DFT results

With HSE06 (partly with r²SCAN force constants) + T-matrix, we obtain for substitutional Hf in diamond cubic Si (charge-neutral defect, Hf displaced from the lattice site after relaxation) (remark: not checked against measurements; from a small supercell, whose images affect the defect strongly) a lowest resonant phonon-scattering frequency (sharp or broad, from the scattering phase shifts) of 1.4 THz.
Calculations on Ag substituting for Ga in zinc-blende GaAs (charge state -2) with r²SCAN + T-matrix (remark: not checked against measurements; the defect's scattering is probably a little low; a charged defect's resonance can depend on the cell's size) yield a lowest resonant phonon-scattering frequency (sharp or broad, from the scattering phase shifts) of 1.6 THz.
With HSE06 (partly with r²SCAN force constants) + T-matrix, we obtain for Y substituting for Ga in ZnInGaO4 (R3m, #160) (ordered host, defect in charge state 0) (remark: not checked against measurements; the real, disordered material conducts heat much less well) a lowest resonant phonon-scattering frequency (sharp or broad, from the scattering phase shifts) of 3.9 THz.
With r²SCAN + T-matrix, we obtain for an interstitial Si atom in zinc-blende BAs (charge state +2) (remark: not checked against measurements) a lowest resonant phonon-scattering frequency (sharp or broad, from the scattering phase shifts) of 5.1 THz.
Calculations on C substituting for Al in sapphire (Al2O3) (uncharged, unpaired electrons: 1, C shifted off its ideal site) with PBEsol (partly with r²SCAN force constants) + T-matrix (remark: not checked against measurements; leaves out scattering by the defect's spin or reorientation) yield a lowest resonant phonon-scattering frequency (sharp or broad, from the scattering phase shifts) of 7.8 THz.
Calculations on Sr substituting for Si in beta-Si3N4 (relaxed off-site Sr, interstitial–vacancy-like configuration, defect charge -2) with r²SCAN + T-matrix (remark: not checked against measurements; the defect's scattering is probably a little low; a charged defect's resonance can depend on the cell's size; this method makes the pure crystal's conductivity far too high) yield a lowest resonant phonon-scattering frequency (sharp or broad, from the scattering phase shifts) of 2.7 THz.
With PBEsol (partly with r²SCAN force constants) + T-matrix, we obtain for an interstitial H atom in cubic GaSb (charge state +1) (remark: not checked against measurements; the defect's scattering is probably a little low; a charged defect's resonance can depend on the cell's size; the host's gap nearly or wholly closes in this functional; rough, as an atom is too loosely held to be harmonic) a lowest resonant phonon-scattering frequency (sharp or broad, from the scattering phase shifts) of 1.2 THz.
Calculations on interstitial Mn in wurtzite AlN (P63mc) (charge +1) with PBEsol (partly with r²SCAN force constants) + T-matrix (remark: not checked against measurements; the defect's scattering is probably a little low; a charged defect's resonance can depend on the cell's size) yield a lowest resonant phonon-scattering frequency (sharp or broad, from the scattering phase shifts) of 8.0 THz.
Calculations on Sb on Zn's site in wurtzite ZnO (P63mc) (charge +2, 1 unpaired electron) with PBEsol (partly with r²SCAN force constants) + T-matrix (remark: not checked against measurements; the defect's scattering is probably a little low; a charged defect's resonance can depend on the cell's size; leaves out scattering by the defect's spin or reorientation) yield a lowest resonant phonon-scattering frequency (sharp or broad, from the scattering phase shifts) of 1.5 THz.
With HSE06 (partly with r²SCAN force constants) + T-matrix, we obtain for Y substituting for Ge in rutile GeO2 (charge state -1) (remark: not checked against measurements; the defect's scattering is probably a little low; a charged defect's resonance can depend on the cell's size) a lowest resonant phonon-scattering frequency (sharp or broad, from the scattering phase shifts) of 1.6 THz.
Calculations on Ge substituting for Zr in monoclinic ZrO2 (P21/c, #14) (charge state q = 0) with HSE06 (partly with r²SCAN force constants) + T-matrix (remark: not checked against measurements; the host's anharmonic force constants fit less well than usual) yield a lowest resonant phonon-scattering frequency (sharp or broad, from the scattering phase shifts) of 8.3 THz.
Calculations on Nb substituting for Si in 3C-SiC (charge state +1) with HSE06 (partly with r²SCAN force constants) + T-matrix (remark: not checked against measurements; the defect's scattering is probably a little low; a charged defect's resonance can depend on the cell's size; from a small supercell, whose images affect the defect strongly) yield a lowest resonant phonon-scattering frequency (sharp or broad, from the scattering phase shifts) of 5.3 THz.
With HSE06 (partly with r²SCAN force constants) + T-matrix, we obtain for Hf on Ge's site in zinc-blende GeSi (F-43m) (ordered model, neutral, Hf relaxed off the site) (remark: not checked against measurements; from a small supercell, whose images affect the defect strongly; the real, disordered material conducts heat much less well) a lowest resonant phonon-scattering frequency (sharp or broad, from the scattering phase shifts) of 1.3 THz.
Calculations on As substituting for In in c-In2O3 (+2 charge state, on the S6 indium site) with PBEsol (partly with r²SCAN force constants) + T-matrix (remark: not checked against measurements; the defect's scattering is probably a little low; a charged defect's resonance can depend on the cell's size) yield a lowest resonant phonon-scattering frequency (sharp or broad, from the scattering phase shifts) of 3.8 THz.
Calculations on an interstitial O atom in zinc-blende BN (charge state -2) with PBEsol (partly with r²SCAN force constants) + T-matrix (remark: not checked against measurements; the defect's scattering is probably a little low; a charged defect's resonance can depend on the cell's size) yield a lowest resonant phonon-scattering frequency (sharp or broad, from the scattering phase shifts) of 9.6 THz.
With HSE06 (partly with r²SCAN force constants) + T-matrix, we obtain for Cl on C's site in C (Fd-3m) (charge +1) (remark: not checked against measurements; from a small supercell, whose images affect the defect strongly) a lowest resonant phonon-scattering frequency (sharp or broad, from the scattering phase shifts) of 11 THz.